orthorhombic NiNbSi in Pnma, orthorhombic by r²SCAN -> mean Nb Bader volume 13.7 Å^3, mean Ni Bader volume 12.5 Å^3, mean Si Bader volume 14.0 Å^3
orthorhombic ZnFeZr₃ in Fmmm, orthorhombic by r²SCAN -> mean Zr Bader volume 17.8 Å^3, mean Fe Bader volume 20.5 Å^3, mean Zn Bader volume 22.2 Å^3
tetragonal Pt₃IrSr₂As₄ in P4̄m2, tetragonal by r²SCAN -> mean Sr Bader volume 17.5 Å^3, mean Ir Bader volume 22.2 Å^3, mean Pt Bader volume 22.5 Å^3, mean As Bader volume 18.1 Å^3
tetragonal Zn₃Ni in I4/mmm, tetragonal by r²SCAN -> mean Ni Bader volume 13.0 Å^3, mean Zn Bader volume 12.4 Å^3
monoclinic Co₃Cr₄Sc₂C₃ in C2/c, monoclinic by r²SCAN -> mean Sc Bader volume 9.9 Å^3, mean Cr Bader volume 9.8 Å^3, mean Co Bader volume 15.9 Å^3, mean C Bader volume 10.6 Å^3
orthorhombic InCu₆Mg in Amm2, orthorhombic by r²SCAN -> mean Mg Bader volume 5.5 Å^3, mean Cu Bader volume 14.3 Å^3, mean In Bader volume 16.2 Å^3
tetragonal Cd₄AsTe₂I in I4̄2m, tetragonal by r2SCAN+rVV10 -> mean Cd Bader volume 25.0 Å^3, mean As Bader volume 33.9 Å^3, mean Te Bader volume 44.7 Å^3, mean I Bader volume 47.9 Å^3
monoclinic MnAgF₄ in P2₁/c, monoclinic by r2SCAN+U -> mean Ag Bader volume 18.8 Å^3, mean Mn Bader volume 7.8 Å^3, mean F Bader volume 12.9 Å^3